[r²SCAN] Ta3WB4 (space group #38): average Bader volume of Ta = 12.4 Å^3, average Bader volume of W = 14.2 Å^3, average Bader volume of B = 9.1 Å^3